Simulation summary

(101)-oriented α-cristobalite SiO₂ with a single-silanol surface concentration of 4.9 × 10¹⁴ cm⁻², C atom (in C7H12HfN; bonded to 3 H and N; C-N 1.45 Å) of the adsorbed product of the step O-Hf(C5H5)(NMe2)2* + H2 → O-HfH(C5H5)(NMe2)* + HNMe2 (earlier: HfCp(NMe2)3 binds at O-H and loses NMe2 as HNMe2), areal coverage of 0.61 per square nanometer by HSE06 ΔSCF on r2SCAN+rVV10 geometries (remark: not checked against measurements; the product may have lower forms) => core-level C 1s binding-energy shift (relative to C bonded to 3 H and N in gaseous HfCp(NMe2)3) 0.25 eV
bare Ru(0001) slab, C atom (bonded to 2 H, N and C; one of 2 alike) of intact adsorbed SiMe3(NEt2), areal coverage of 0.99 per square nanometer by RPBE ΔSCF on r2SCAN+rVV10 geometries (remark: not checked against measurements) => core-level C 1s binding-energy shift (relative to C bonded to 2 H, N and C in gaseous SiMe3(NEt2), after adding the adsorbate-free surface's work function) -0.53 eV